Relaxed structures from a DFT study of the etch step (*O)2Si(OH)2 + H2O(g) → (*O)Si(OH)3 + *OH (H2O breaking the Si-O back bond; once the site has reacted with 1 H2O) on α-cristobalite SiO2(101) with 4.9 NH2 per nm²

They can include metastable forms, forms that only their symmetry keeps from distorting, and reference structures, such as a clean host or a free molecule. Many lattices were held, and may come from another functional. Learned potentials proposed many of the starting structures, and made any amorphous part.

A slab (27 H, 7 N, 59 O and 32 Si atoms), relaxed in r2SCAN+rVV10 with the first 40 atoms held:
125
Lattice="12.8567 0 0 -2.0524 12.6918 0 0 0 22.5" pbc="T T F"
H 7.08 2.814 6
H 3.353 5.987 6
H -0.375 9.16 6
H 8.755 12.333 6
H 1.73 0.184 6.474
H 10.859 3.357 6.474
H 7.132 6.53 6.474
H 3.405 9.703 6.474
O 5.86 1.102 7.332
O 2.133 4.275 7.332
O 11.262 7.448 7.332
O 7.535 10.621 7.332
Si 6.589 2.542 7.355
Si 2.862 5.715 7.355
Si -0.866 8.888 7.355
Si 8.264 12.061 7.355
Si 2.254 0.295 7.843
O 9.267 0.518 7.774
Si 11.383 3.467 7.843
O 5.539 3.691 7.774
Si 7.656 6.64 7.843
O 1.812 6.864 7.774
Si 3.929 9.813 7.843
O 10.941 10.037 7.774
O 0 2.816 7.898
O 9.129 5.989 7.898
O 5.402 9.162 7.898
O 1.675 12.335 7.898
Si 5.232 0.017 8.345
O 2.383 1.84 8.29
Si 1.505 3.19 8.345
O 11.512 5.013 8.29
Si 10.634 6.363 8.345
O 7.785 8.186 8.29
Si 6.907 9.536 8.345
O 4.058 11.358 8.29
O 7.806 2.577 8.414
O 4.078 5.75 8.414
O 0.351 8.923 8.414
O 9.481 12.096 8.414
Si 5.376 4.895 8.846
Si 9.102 1.718 8.854
O 10.408 2.67 8.87
O 6.682 5.845 8.868
Si 1.649 8.067 8.851
O 2.954 9.02 8.865
Si 10.782 11.238 8.858
O -0.772 12.195 8.864
O 5.288 0.657 9.824
O 1.514 3.826 9.826
O 10.652 7.014 9.818
O 6.984 10.157 9.823
O 5.159 4.325 10.344
O 8.873 1.137 10.354
O 1.441 7.509 10.352
O 10.619 10.686 10.368
H 5.36 11.939 11.007
Si 4.607 0.538 11.279
Si 0.871 3.66 11.293
O 9.172 5.473 11.341
Si 10.013 6.856 11.288
Si 6.309 9.964 11.275
O 0.048 2.269 11.366
O 5.559 8.535 11.375
O 1.829 11.793 11.382
O 3.526 1.727 11.489
O 5.18 11.11 11.466
O -0.113 4.904 11.589
O 9.022 8.096 11.585
Si 9.409 1.411 11.869
Si 5.7 4.51 11.853
Si 1.982 7.718 11.863
Si -1.729 10.924 11.892
O 7.173 3.87 12.019
O 3.45 7.064 12.015
O 10.854 0.719 12.054
O -0.244 10.325 12.11
O 9.577 2.988 12.18
O 5.797 6.053 12.308
O 2.11 9.279 12.265
O -1.66 12.491 12.277
O 5.761 0.756 12.372
Si 12.38 1.158 12.427
O 2.067 3.687 12.389
Si 8.697 4.333 12.385
O 11.205 6.857 12.378
Si 4.976 7.445 12.416
O 7.489 10.063 12.38
Si 1.31 10.675 12.43
Si 3.36 2.772 12.73
Si -0.335 5.996 12.777
Si 8.805 9.179 12.782
O 8.363 0.72 12.884
O 4.707 3.693 12.854
O 0.964 6.966 12.875
O 10.099 10.155 12.88
Si 6.878 0.709 13.535
N -0.252 1.795 13.99
H 6.206 2.741 14.039
N 8.932 4.926 13.96
N 5.217 8.057 13.989
N 1.667 11.297 13.992
H -0.401 2.796 14.111
H 8.791 5.919 14.136
H 7.683 11.607 14.102
H 1.394 12.271 14.139
N 3.143 1.942 14.201
H 5.024 9.038 14.156
N -0.579 5.216 14.271
N 8.569 8.371 14.265
H 7.582 8.195 14.448
H 3.769 11.673 14.369
O 4.669 12.051 14.428
H 2.175 1.842 14.498
O 6.673 2.022 14.484
H 11.304 5.099 14.535
H 8.607 4.367 14.738
H 12.183 1.29 14.761
H 4.91 7.505 14.778
H 1.356 10.746 14.784
H 3.754 2.144 14.979
H -0.013 5.484 15.062
H 8.959 8.842 15.072
O 7.64 11.614 15.067
H 6.687 11.649 15.222

A slab (27 H, 7 N, 59 O and 32 Si atoms), relaxed in r2SCAN+rVV10 with the first 40 atoms held:
125
Lattice="12.8567 0 0 -2.0524 12.6918 0 0 0 22.5" pbc="T T F"
H 7.08 2.814 6
H 3.353 5.987 6
H -0.375 9.16 6
H 8.755 12.333 6
H 1.73 0.184 6.474
H 10.859 3.357 6.474
H 7.132 6.53 6.474
H 3.405 9.703 6.474
O 5.86 1.102 7.332
O 2.133 4.275 7.332
O 11.262 7.448 7.332
O 7.535 10.621 7.332
Si 6.589 2.542 7.355
Si 2.862 5.715 7.355
Si -0.866 8.888 7.355
Si 8.264 12.061 7.355
Si 2.254 0.295 7.843
O 9.267 0.518 7.774
Si 11.383 3.467 7.843
O 5.539 3.691 7.774
Si 7.656 6.64 7.843
O 1.812 6.864 7.774
Si 3.929 9.813 7.843
O 10.941 10.037 7.774
O 0 2.816 7.898
O 9.129 5.989 7.898
O 5.402 9.162 7.898
O 1.675 12.335 7.898
Si 5.232 0.017 8.345
O 2.383 1.84 8.29
Si 1.505 3.19 8.345
O 11.512 5.013 8.29
Si 10.634 6.363 8.345
O 7.785 8.186 8.29
Si 6.907 9.536 8.345
O 4.058 11.358 8.29
O 7.806 2.577 8.414
O 4.078 5.75 8.414
O 0.351 8.923 8.414
O 9.481 12.096 8.414
Si 9.108 1.725 8.836
Si 5.376 4.893 8.849
Si 10.772 11.24 8.844
O 10.411 2.678 8.867
O 6.684 5.841 8.868
Si 1.649 8.065 8.851
O 2.953 9.019 8.869
O -0.771 12.185 8.871
O 1.552 3.866 9.8
O 10.691 6.98 9.832
O 6.96 10.163 9.827
O 5.262 0.57 9.886
O 8.914 1.141 10.318
O 5.173 4.308 10.345
O 1.441 7.49 10.349
O 10.499 10.677 10.333
O 5.728 8.307 11.226
Si 1.038 3.587 11.293
O 9.395 5.25 11.331
Si 10.123 6.693 11.311
Si 6.362 9.801 11.284
Si 4.668 0.356 11.38
O 0.431 2.089 11.351
O 1.83 11.629 11.412
O 3.622 1.549 11.719
O -0.083 4.683 11.674
O 9.072 7.859 11.675
O 5.158 10.778 11.717
O 11.12 0.682 11.754
Si 9.609 1.251 11.765
Si 5.806 4.407 11.828
Si 2.044 7.596 11.845
O -0.263 10.063 11.767
Si -1.724 10.756 11.81
O 7.291 3.784 11.874
O 3.533 6.984 11.895
H 5.425 11.678 11.97
Si 12.594 1.016 12.339
O 9.648 2.776 12.305
O 2.286 3.746 12.301
Si 5.061 7.331 12.327
Si 1.199 10.471 12.333
O -1.525 12.283 12.339
Si 8.799 4.155 12.368
O 5.865 5.928 12.366
O 11.331 6.733 12.387
O 2.109 9.139 12.356
O 7.573 9.877 12.36
O 5.815 0.367 12.534
O 8.673 0.28 12.65
Si 3.456 2.751 12.819
Si -0.244 5.836 12.813
Si 8.864 9.01 12.802
O 4.894 3.534 12.854
O 1.09 6.761 12.855
O 10.183 9.964 12.856
H 6.821 12.64 13.532
N -0.199 1.662 13.915
N 8.94 4.79 13.943
N 5.221 8.073 13.862
H 4.941 9.048 13.894
H -0.42 2.648 14.037
H 6.216 2.664 14.019
N 1.057 11.059 13.961
H 0.306 11.744 14.038
Si 6.178 0.475 14.123
H 8.715 5.772 14.081
N -0.499 5.121 14.334
N 8.601 8.303 14.329
N 3.03 2.298 14.384
O 6.716 1.966 14.471
H 2.041 2.111 14.519
H 11.39 5.036 14.629
H 7.628 8.23 14.606
H 0.876 10.328 14.64
O 5.294 12.102 14.597
H 12.285 1.125 14.686
H 8.567 4.232 14.701
H 4.825 7.58 14.653
H 2.228 12.102 14.653
H 3.608 1.649 14.908
O 4.881 0.111 15.035
H 0.118 5.325 15.104
H 9.197 8.533 15.108
H 5.02 11.625 15.384

A slab (27 H, 7 N, 59 O and 32 Si atoms), relaxed in r2SCAN+rVV10 with the first 40 atoms held:
125
Lattice="12.8567 0 0 -2.0524 12.6918 0 0 0 22.5" pbc="T T F"
H 7.08 2.814 6
H 3.353 5.987 6
H -0.375 9.16 6
H 8.755 12.333 6
H 1.73 0.184 6.474
H 10.859 3.357 6.474
H 7.132 6.53 6.474
H 3.405 9.703 6.474
O 5.86 1.102 7.332
O 2.133 4.275 7.332
O 11.262 7.448 7.332
O 7.535 10.621 7.332
Si 6.589 2.542 7.355
Si 2.862 5.715 7.355
Si -0.866 8.888 7.355
Si 8.264 12.061 7.355
Si 2.254 0.295 7.843
O 9.267 0.518 7.774
Si 11.383 3.467 7.843
O 5.539 3.691 7.774
Si 7.656 6.64 7.843
O 1.812 6.864 7.774
Si 3.929 9.813 7.843
O 10.941 10.037 7.774
O 0 2.816 7.898
O 9.129 5.989 7.898
O 5.402 9.162 7.898
O 1.675 12.335 7.898
Si 5.232 0.017 8.345
O 2.383 1.84 8.29
Si 1.505 3.19 8.345
O 11.512 5.013 8.29
Si 10.634 6.363 8.345
O 7.785 8.186 8.29
Si 6.907 9.536 8.345
O 4.058 11.358 8.29
O 7.806 2.577 8.414
O 4.078 5.75 8.414
O 0.351 8.923 8.414
O 9.481 12.096 8.414
Si 5.375 4.893 8.841
Si 9.1 1.716 8.861
O 10.407 2.667 8.87
O 6.68 5.844 8.868
Si 1.65 8.067 8.853
O 2.955 9.021 8.864
Si 10.784 11.24 8.854
O -0.771 12.197 8.864
O 5.285 0.685 9.809
O 1.517 3.834 9.822
O 10.669 7.016 9.815
O 6.971 10.14 9.835
O 5.142 4.298 10.324
O 8.872 1.138 10.367
O 1.45 7.514 10.357
O 10.627 10.691 10.367
H 5.427 11.987 11.061
Si 4.615 0.589 11.266
Si 0.873 3.686 11.289
O 9.176 5.492 11.339
Si 10.026 6.866 11.282
Si 6.324 9.982 11.306
O 0.04 2.299 11.366
O 1.873 11.829 11.393
O 3.507 1.754 11.476
O 5.558 8.575 11.469
O 5.232 11.159 11.518
O -0.104 4.937 11.577
O 9.048 8.12 11.562
Si 5.701 4.518 11.819
Si 9.406 1.429 11.885
Si 2 7.73 11.866
Si -1.7 10.947 11.88
O 7.175 3.876 11.97
O 3.457 7.063 12.027
O 10.853 0.744 12.073
O -0.208 10.37 12.091
O 9.58 3.01 12.17
O 5.809 6.064 12.231
O 2.133 9.298 12.243
O 5.782 0.876 12.329
O -1.656 12.516 12.261
Si 12.384 1.181 12.422
O 2.067 3.717 12.387
Si 8.687 4.347 12.37
O 11.209 6.875 12.382
O 7.531 10.073 12.395
Si 1.349 10.697 12.421
Si 4.978 7.441 12.467
Si 3.36 2.8 12.72
O 4.71 3.719 12.843
Si -0.326 6.018 12.774
Si 8.856 9.19 12.768
O 8.362 0.767 12.931
O 0.965 6.998 12.878
O 10.152 10.159 12.879
Si 6.853 0.849 13.532
N -0.217 1.816 13.984
H 6.159 2.879 14.012
N 8.894 4.937 13.951
N 1.711 11.309 13.988
H -0.371 2.815 14.111
H 8.751 5.93 14.118
N 5.167 7.936 14.064
N 3.152 1.962 14.19
H 1.373 12.255 14.171
N -0.569 5.22 14.26
N 8.64 8.39 14.256
H 6.904 10.535 14.305
H 3.625 11.825 14.294
O 6.708 2.202 14.43
H 5.417 8.874 14.378
H 2.182 1.852 14.475
H 11.312 5.101 14.52
H 7.675 8.235 14.535
O 4.492 12.255 14.476
H 8.525 4.384 14.715
H 12.264 1.307 14.773
H 4.872 7.351 14.83
H 1.494 10.715 14.779
H 3.743 2.195 14.976
H 9.164 8.738 15.047
H 5.692 11.096 15.024
H -0.013 5.499 15.054
O 6.371 10.398 15.1

A slab (27 H, 7 N, 59 O and 32 Si atoms), relaxed in r2SCAN+rVV10 with the first 40 atoms held:
125
Lattice="12.8567 0 0 -2.0524 12.6918 0 0 0 22.5" pbc="T T F"
H 7.08 2.814 6
H 3.353 5.987 6
H -0.375 9.16 6
H 8.755 12.333 6
H 1.73 0.184 6.474
H 10.859 3.357 6.474
H 7.132 6.53 6.474
H 3.405 9.703 6.474
O 5.86 1.102 7.332
O 2.133 4.275 7.332
O 11.262 7.448 7.332
O 7.535 10.621 7.332
Si 6.589 2.542 7.355
Si 2.862 5.715 7.355
Si -0.866 8.888 7.355
Si 8.264 12.061 7.355
Si 2.254 0.295 7.843
O 9.267 0.518 7.774
Si 11.383 3.467 7.843
O 5.539 3.691 7.774
Si 7.656 6.64 7.843
O 1.812 6.864 7.774
Si 3.929 9.813 7.843
O 10.941 10.037 7.774
O 0 2.816 7.898
O 9.129 5.989 7.898
O 5.402 9.162 7.898
O 1.675 12.335 7.898
Si 5.232 0.017 8.345
O 2.383 1.84 8.29
Si 1.505 3.19 8.345
O 11.512 5.013 8.29
Si 10.634 6.363 8.345
O 7.785 8.186 8.29
Si 6.907 9.536 8.345
O 4.058 11.358 8.29
O 7.806 2.577 8.414
O 4.078 5.75 8.414
O 0.351 8.923 8.414
O 9.481 12.096 8.414
Si 1.649 8.067 8.848
Si 10.784 11.242 8.848
Si 9.1 1.717 8.86
O 10.408 2.67 8.866
Si 5.375 4.892 8.85
O 6.684 5.84 8.868
O 2.957 9.017 8.868
O -0.771 12.197 8.866
O 5.258 0.705 9.794
O 1.524 3.822 9.827
O 10.687 6.977 9.832
O 6.935 10.151 9.842
O 1.431 7.509 10.35
O 8.888 1.157 10.363
O 5.145 4.327 10.351
O 10.625 10.68 10.354
Si 4.618 0.528 11.248
Si 0.886 3.635 11.291
Si 10.064 6.79 11.302
O 5.807 8.286 11.32
Si 6.353 9.815 11.308
O 0.051 2.25 11.351
O 9.22 5.411 11.361
O 1.927 11.741 11.357
O 3.463 1.64 11.501
O -0.095 4.876 11.604
O 9.102 8.044 11.605
O 5.169 10.864 11.633
Si 2.015 7.69 11.846
Si 9.411 1.359 11.881
Si 5.702 4.443 11.862
O 3.486 7.039 11.942
Si -1.694 10.919 11.862
O 7.186 3.813 11.966
O 10.867 0.681 12.055
O -0.201 10.331 12.058
O 5.776 0.824 12.315
O 9.582 2.929 12.255
O 2.131 9.245 12.278
O -1.628 12.482 12.264
Si 12.389 1.136 12.408
O 2.08 3.654 12.39
Si 8.694 4.275 12.39
O 5.778 5.949 12.416
O 11.243 6.815 12.412
Si 5.006 7.38 12.401
O 7.538 9.964 12.427
Si 1.351 10.652 12.401
H 4.842 10.844 12.545
Si 3.348 2.703 12.73
O 4.723 3.576 12.843
Si -0.288 5.962 12.796
Si 8.886 9.124 12.79
O 8.383 0.653 12.917
O 1.019 6.924 12.875
O 10.159 10.132 12.854
Si 6.868 0.691 13.483
N 4.95 8.199 13.878
N -0.228 1.778 13.973
N 8.855 4.89 13.973
N 1.689 11.3 13.965
H 6.144 2.658 14.112
H -0.397 2.775 14.095
H 8.504 5.833 14.126
H 1.36 12.258 14.111
N 3.114 1.879 14.208
N -0.532 5.199 14.298
N 8.656 8.335 14.284
H 5.731 8.687 14.3
H 7.058 10.717 14.283
H 3.58 11.701 14.253
O 4.534 11.963 14.251
H 2.134 1.778 14.467
O 6.681 1.953 14.5
H 11.358 5.105 14.592
H 4.247 7.97 14.563
H 8.545 4.284 14.724
H 9.499 8.02 14.747
H 12.233 1.268 14.752
H 1.405 10.734 14.757
H 3.67 2.153 15.007
H 8.054 8.803 14.954
H 0.08 5.404 15.072
O 6.727 10.473 15.16
H 5.881 10.947 15.185

A slab (27 H, 7 N, 59 O and 32 Si atoms), relaxed in r2SCAN+rVV10 with the first 40 atoms held:
125
Lattice="12.8567 0 0 -2.0524 12.6918 0 0 0 22.5" pbc="T T F"
H 7.08 2.814 6
H 3.353 5.987 6
H -0.375 9.16 6
H 8.755 12.333 6
H 1.73 0.184 6.474
H 10.859 3.357 6.474
H 7.132 6.53 6.474
H 3.405 9.703 6.474
O 5.86 1.102 7.332
O 2.133 4.275 7.332
O 11.262 7.448 7.332
O 7.535 10.621 7.332
Si 6.589 2.542 7.355
Si 2.862 5.715 7.355
Si -0.866 8.888 7.355
Si 8.264 12.061 7.355
Si 2.254 0.295 7.843
O 9.267 0.518 7.774
Si 11.383 3.467 7.843
O 5.539 3.691 7.774
Si 7.656 6.64 7.843
O 1.812 6.864 7.774
Si 3.929 9.813 7.843
O 10.941 10.037 7.774
O 0 2.816 7.898
O 9.129 5.989 7.898
O 5.402 9.162 7.898
O 1.675 12.335 7.898
Si 5.232 0.017 8.345
O 2.383 1.84 8.29
Si 1.505 3.19 8.345
O 11.512 5.013 8.29
Si 10.634 6.363 8.345
O 7.785 8.186 8.29
Si 6.907 9.536 8.345
O 4.058 11.358 8.29
O 7.806 2.577 8.414
O 4.078 5.75 8.414
O 0.351 8.923 8.414
O 9.481 12.096 8.414
Si 5.375 4.894 8.847
Si 9.099 1.715 8.855
O 10.406 2.669 8.871
O 6.682 5.843 8.869
Si 1.65 8.067 8.851
O 2.956 9.02 8.865
Si 10.784 11.24 8.85
O -0.772 12.198 8.863
O 5.299 0.669 9.815
O 1.525 3.826 9.825
O 10.631 7.008 9.829
O 6.996 10.155 9.823
O 8.858 1.123 10.35
O 5.144 4.334 10.348
O 10.631 10.664 10.349
O 1.451 7.509 10.354
H 5.335 11.891 11
Si 4.66 0.532 11.285
Si 0.907 3.652 11.303
Si 10.033 6.832 11.317
Si 6.334 9.945 11.277
O 0.098 2.258 11.386
O 9.216 5.435 11.374
O 5.621 8.496 11.376
O 1.909 11.775 11.39
O 3.559 1.697 11.519
O 5.178 11.062 11.469
O -0.079 4.892 11.606
O 9.03 8.04 11.693
Si 5.717 4.49 11.848
Si 9.446 1.354 11.852
Si 2.02 7.702 11.858
Si -1.671 10.908 11.853
O 10.906 0.689 11.958
O 7.191 3.843 11.951
O 3.488 7.042 11.986
O -0.183 10.307 12.041
O 9.592 2.93 12.191
O -1.598 12.473 12.232
O 5.853 0.767 12.333
O 5.826 6.024 12.34
O 2.162 9.259 12.271
Si 12.414 1.119 12.411
O 2.118 3.689 12.383
Si 8.708 4.271 12.372
O 11.243 6.845 12.389
Si 5.008 7.423 12.417
O 7.514 10.068 12.378
Si 1.359 10.656 12.418
Si 3.391 2.756 12.746
Si -0.296 5.986 12.79
Si 8.836 9.223 12.803
O 10.18 10.121 12.842
O 8.455 0.623 12.906
O 4.75 3.661 12.868
O 1.008 6.952 12.878
Si 6.942 0.652 13.523
N -0.272 1.701 13.999
H 6.255 2.677 14.026
N 8.89 4.814 13.982
N 5.209 8.065 13.986
N 1.672 11.272 13.989
H 5.026 9.054 14.116
H 1.383 12.239 14.146
N 3.156 1.934 14.219
H 12.418 2.693 14.151
H 8.511 5.73 14.191
H 7.845 12.193 14.244
N -0.549 5.231 14.291
H 3.744 11.66 14.325
O 6.789 1.992 14.449
N 8.55 8.725 14.402
O 4.658 12.001 14.393
H 2.183 1.798 14.487
H 11.344 5.097 14.574
H 7.622 8.386 14.627
H 12.111 1.142 14.704
H 8.613 4.157 14.703
H 4.841 7.547 14.772
H 1.381 10.707 14.777
H 9.273 8.275 14.943
O 8.563 12.073 14.879
H 3.728 2.169 15.018
H 8.638 11.112 14.96
H 0.055 5.428 15.073

A slab (27 H, 7 N, 59 O and 32 Si atoms), relaxed in r2SCAN+rVV10 with the first 40 atoms held:
125
Lattice="12.8567 0 0 -2.0524 12.6918 0 0 0 22.5" pbc="T T F"
H 7.08 2.814 6
H 3.353 5.987 6
H -0.375 9.16 6
H 8.755 12.333 6
H 1.73 0.184 6.474
H 10.859 3.357 6.474
H 7.132 6.53 6.474
H 3.405 9.703 6.474
O 5.86 1.102 7.332
O 2.133 4.275 7.332
O 11.262 7.448 7.332
O 7.535 10.621 7.332
Si 6.589 2.542 7.355
Si 2.862 5.715 7.355
Si -0.866 8.888 7.355
Si 8.264 12.061 7.355
Si 2.254 0.295 7.843
O 9.267 0.518 7.774
Si 11.383 3.467 7.843
O 5.539 3.691 7.774
Si 7.656 6.64 7.843
O 1.812 6.864 7.774
Si 3.929 9.813 7.843
O 10.941 10.037 7.774
O 0 2.816 7.898
O 9.129 5.989 7.898
O 5.402 9.162 7.898
O 1.675 12.335 7.898
Si 5.232 0.017 8.345
O 2.383 1.84 8.29
Si 1.505 3.19 8.345
O 11.512 5.013 8.29
Si 10.634 6.363 8.345
O 7.785 8.186 8.29
Si 6.907 9.536 8.345
O 4.058 11.358 8.29
O 7.806 2.577 8.414
O 4.078 5.75 8.414
O 0.351 8.923 8.414
O 9.481 12.096 8.414
Si 5.376 4.895 8.847
Si 9.101 1.718 8.854
O 10.408 2.669 8.87
O 6.682 5.845 8.868
Si 1.649 8.067 8.851
O 2.956 9.019 8.865
Si 10.783 11.238 8.856
O -0.772 12.196 8.863
O 5.287 0.66 9.821
O 1.516 3.825 9.825
O 10.647 7.015 9.819
O 6.986 10.158 9.822
O 5.161 4.329 10.348
O 8.867 1.135 10.353
O 1.442 7.512 10.353
O 10.624 10.676 10.362
H 5.352 11.936 11.006
Si 4.614 0.543 11.28
Si 0.875 3.667 11.295
O 9.173 5.475 11.35
Si 10.014 6.859 11.291
Si 6.314 9.967 11.276
O 0.05 2.278 11.375
O 5.572 8.533 11.378
O 1.838 11.797 11.388
O 3.531 1.729 11.492
O 5.179 11.106 11.465
O -0.105 4.914 11.583
O 9.021 8.095 11.596
Si 9.412 1.407 11.864
Si 5.702 4.513 11.858
Si 1.987 7.721 11.862
Si -1.719 10.923 11.882
O 10.859 0.712 12.038
O 7.175 3.872 12.025
O 3.455 7.066 12.009
O -0.234 10.324 12.103
O 9.579 2.984 12.173
O 5.799 6.055 12.319
O 2.12 9.282 12.263
O -1.651 12.493 12.25
O 5.78 0.764 12.359
Si 12.385 1.155 12.423
O 2.075 3.694 12.387
Si 8.701 4.33 12.387
O 11.21 6.862 12.377
Si 4.979 7.449 12.418
O 7.494 10.073 12.382
Si 1.318 10.677 12.432
Si 3.362 2.774 12.733
Si -0.33 6 12.775
Si 8.81 9.191 12.784
O 8.381 0.71 12.893
O 4.71 3.693 12.859
O 0.968 6.973 12.876
O 10.109 10.158 12.871
Si 6.886 0.695 13.532
H 8.196 11.929 13.893
N -0.263 1.758 14
H 6.235 2.734 14.038
N 8.942 4.913 13.966
N 5.204 8.078 13.989
N 1.671 11.295 13.996
H -0.405 2.757 14.138
H 8.796 5.903 14.147
H 5.02 9.064 14.133
H 1.393 12.266 14.149
N 3.139 1.938 14.201
N -0.572 5.212 14.265
N 8.578 8.397 14.276
H 3.767 11.67 14.363
O 4.671 12.039 14.418
H 2.168 1.818 14.482
O 6.689 2.008 14.485
H 11.31 5.078 14.52
H 7.596 8.215 14.475
H 12.125 1.233 14.732
H 8.618 4.349 14.741
H 4.865 7.546 14.778
H 1.371 10.739 14.788
O 8.347 11.987 14.846
H 3.728 2.161 14.99
H -0.021 5.494 15.061
H 8.996 8.858 15.075
H 7.45 12.033 15.196

A slab (27 H, 7 N, 59 O and 32 Si atoms), relaxed in r2SCAN+rVV10 with the first 40 atoms held:
125
Lattice="12.8567 0 0 -2.0524 12.6918 0 0 0 22.5" pbc="T T F"
H 7.08 2.814 6
H 3.353 5.987 6
H -0.375 9.16 6
H 8.755 12.333 6
H 1.73 0.184 6.474
H 10.859 3.357 6.474
H 7.132 6.53 6.474
H 3.405 9.703 6.474
O 5.86 1.102 7.332
O 2.133 4.275 7.332
O 11.262 7.448 7.332
O 7.535 10.621 7.332
Si 6.589 2.542 7.355
Si 2.862 5.715 7.355
Si -0.866 8.888 7.355
Si 8.264 12.061 7.355
Si 2.254 0.295 7.843
O 9.267 0.518 7.774
Si 11.383 3.467 7.843
O 5.539 3.691 7.774
Si 7.656 6.64 7.843
O 1.812 6.864 7.774
Si 3.929 9.813 7.843
O 10.941 10.037 7.774
O 0 2.816 7.898
O 9.129 5.989 7.898
O 5.402 9.162 7.898
O 1.675 12.335 7.898
Si 5.232 0.017 8.345
O 2.383 1.84 8.29
Si 1.505 3.19 8.345
O 11.512 5.013 8.29
Si 10.634 6.363 8.345
O 7.785 8.186 8.29
Si 6.907 9.536 8.345
O 4.058 11.358 8.29
O 7.806 2.577 8.414
O 4.078 5.75 8.414
O 0.351 8.923 8.414
O 9.481 12.096 8.414
Si 9.102 1.718 8.854
O 10.41 2.671 8.869
Si 5.376 4.891 8.852
O 6.682 5.843 8.868
Si 1.649 8.066 8.85
O 2.955 9.019 8.867
Si 10.782 11.238 8.856
O -0.773 12.197 8.866
O 5.236 0.699 9.799
O 1.557 3.842 9.817
O 10.68 7.001 9.823
O 6.907 10.17 9.83
O 8.892 1.155 10.358
O 5.176 4.31 10.352
O 1.442 7.504 10.352
O 10.622 10.672 10.364
Si 4.601 0.45 11.253
O 0.237 2.188 11.349
Si 0.978 3.622 11.3
O 9.289 5.382 11.346
Si 10.091 6.786 11.305
O 5.737 8.343 11.307
Si 6.359 9.846 11.311
O 1.872 11.675 11.278
O 3.49 1.563 11.622
O -0.064 4.805 11.64
O 9.086 7.998 11.643
O 5.202 10.91 11.709
Si 9.535 1.349 11.832
Si 2.045 7.659 11.845
H 6.667 0.353 11.934
O 11.001 0.686 11.893
O 7.258 3.794 11.938
Si 5.766 4.404 11.855
O 3.523 7.013 11.913
Si -1.667 10.853 11.873
O -0.189 10.221 12.035
O 9.662 2.909 12.241
O 5.823 0.648 12.312
O 2.172 9.208 12.301
O -1.556 12.408 12.304
Si 12.499 1.09 12.378
O 2.192 3.685 12.373
Si 8.762 4.252 12.377
O 5.829 5.926 12.393
O 11.3 6.805 12.377
Si 5.047 7.342 12.372
O 7.563 9.964 12.385
Si 1.355 10.604 12.378
H 5.157 11.124 12.658
Si 3.418 2.705 12.781
O 4.818 3.529 12.847
Si -0.256 5.932 12.797
Si 8.88 9.116 12.806
O 8.566 0.582 12.877
O 1.066 6.873 12.872
O 10.186 10.075 12.881
N 5.212 8.022 13.935
N 1.686 11.302 13.908
N -0.218 1.736 13.951
H 6.408 2.119 13.972
N 8.927 4.862 13.958
H -0.39 2.734 14.059
H 8.726 5.848 14.108
H 4.892 8.975 14.07
H 1.385 12.264 14.059
H 3.948 11.92 14.214
Si 7.87 0.505 14.335
N 3.165 1.96 14.294
N -0.516 5.192 14.31
N 8.632 8.373 14.32
O 4.9 11.833 14.403
H 2.185 1.812 14.529
H 11.366 5.076 14.573
H 7.661 8.293 14.604
H 12.181 1.235 14.703
O 7.041 1.869 14.662
H 8.544 4.302 14.71
H 4.899 7.456 14.713
H 1.473 10.751 14.73
H 3.674 2.315 15.092
H 0.05 5.466 15.097
H 9.222 8.639 15.093
O 9.07 0.345 15.424
H 6.769 12.669 16.274
